[ωB97M-V//ωB97X-D3(BJ)] the gas-phase dissociation TiCl3(dmae)⁻ → TiCl3⁻ + dmae, dmae: 2-dimethylaminoethoxo (remark: not checked against measurements): E_diss at 0 K = 4.42 eV
[PBEsol on rescaled r2SCAN geometries] rhodium aluminide [Pm-3m, cubic], P at a vacancy trap on the Al sublattice, P next to 8 Rh and 6 Al, including the vacancy's formation, P taken from PH3 with release of H2, removed Al referred to the pure element (remark: not checked against measurements): heat of solution without zero-point correction = 2.21 eV, solution energy including r2SCAN zero-point energy = 2.02 eV
[r2SCAN+rVV10 on r2SCAN geometries] Co interstitial in a-Zn2SiO4, charge +1, Fermi level at mid-gap, mean over cells' lowest sites (remark: not checked against measurements; a learned potential made the glass; charge or spin leaves the guest in some cells): E_sol (ref. bulk Co) = 0.24 eV, solution energy with a gas-phase Co atom as reference = -4.65 eV
[HSE06 ΔSCF on r2SCAN geometries] h-boron nitride [P6_3/mmc, hexagonal], N_B-N_B pair, at the measured lattice, charge 0, atom: B with 3 N at 1.44 to 1.49 Å, 2.5 Å from the defect (remark: such values missed their lab check, which had only other elements): B 1s core-level shift (CLS) referenced to the ideal bulk crystal = 0.36 eV
[BEEF-vdW + harmonic transition-state theory on rescaled rev-vdW-DF2 geometries and vibrations] B in-diffusion at the Si-terminated (011) surface of MnP-type RhSi, axes b < a < c, 1.3 B atoms/nm², from its most stable site on the surface to that up to 2.15 Å deep (remark: not checked against measurements): log₁₀[k(200 °C)/s⁻¹] = 6.6, log₁₀[k(300 °C)/s⁻¹] = 7.6, log₁₀[k(400 °C)/s⁻¹] = 8.4
[HSE06 ΔSCF on r2SCAN+rVV10 geometries] bare InP(110), surface In atom (bonded to 3 P, and to N of the adsorbate; 2.4 Å below the adsorbate-free surface's top heavy atom) beside reacted NF3 (split into N (on In and P), 2 × F (on P) and F (on In)), coverage 0.68 per nm² (remark: its lab check passed, but had no case like this; other products may be lower): ΔBE(In 3d5/2) vs. the substrate peak = 0.23 eV
[r2SCAN+rVV10] amorphous InGaZnO4 with 6.9 OH groups/nm², O atom (in C4H13N2OTi; bonded to H and Ti; donating an H bond to O) of the adsorbed product of the step O-Ti(NMe2)3* + H2O → O-Ti(NMe2)2(OH)* + HNMe2 (earlier: Ti(NMe2)4 binds at O-H and loses NMe2 as HNMe2), coverage 0.86 per nm² (remark: one small patch, and a learned potential made the glass; the surface is metastable, as it has a lower form; the product may have lower forms): oxygen–hydrogen bond length = 0.97 Å, oxygen–titanium bond length = 1.85 Å, donated H-bond length (H···O) = 2.16 Å, height h above the top non-H atom of the adsorbate-free slab = 0.7 Å
[r2SCAN meta-GGA] aluminum [Fm-3m, cubic], vacancy-mediated migration of lithium, on Al's site, paired with a vacancy of Al: μ(Li) in the lowest-energy state = 0 Bohr magnetons, ground-state relaxation volume = -3.8 Å3, shortest Li–Al interatomic distance in the most stable configuration = 2.81 Å
[PBEsol ΔSCF on r2SCAN geometries] 2H-tungsten disulfide, Nb_W-V_S pair, 2H polytype, at the measured lattice, charge -1, atom: S with 2 W at 2.37 Å and 1 Nb at 2.42 Å, 2.4 Å from the defect (remark: such values missed their lab check, which had only other elements): S 2p core-level shift (CLS) referenced to the ideal bulk crystal = -0.81 eV
[r2SCAN+rVV10 on r2SCAN geometries] p(2×2)-reconstructed clean Si(100) with buckled dimers, one impact of a neutral 75 eV Ar atom, incident along the normal, on a line that passes 1.79 Å from Si at the top and 0.84 Å from Si 1.4 Å below the top, slab at 0 K (remark: not checked against measurements; the slab is thin for this impact; not converged with the k-mesh; one trajectory, not a mean): energy of the relaxed post-impact slab and all outgoing species at rest, relative to the initial slab plus the isolated projectile = 12.64 eV
[HISS] zinc oxide, C_O, net spin 3 μB at charge +1 and 2 μB at charge 0 (remark: one charge is never the lowest (negative U); such values missed their lab check): Franck–Condon energy E_FC in final charge state +1, from the ground-state geometry of initial charge state 0 = 0.91 eV, Huang-Rhys parameter for charge state +1, from the relaxed geometry of charge state 0 = 35, ħΩ (charge +1, +1/0 configuration coordinate) = 22 meV, Franck–Condon energy E_FC in final charge state 0, from the ground-state geometry of initial charge state +1 = 1.01 eV, Huang-Rhys parameter for charge state 0, from the relaxed geometry of charge state +1 = 35, ħΩ (charge 0, +1/0 configuration coordinate) = 25 meV
[ωB97M-V//r2SCAN+rVV10] GaF3(01-12) slab with one more GaF3 unit, ligand transfer F* + HCl → Cl* + HF, which hands Cl to the added Ga atom (originally bonded to 6 F), 2.01 nm² cell (remark: not checked against measurements; a surface atom is also pulled from its site): reaction energy from the separated reactants to the adsorbed products, before desorption = -1.28 eV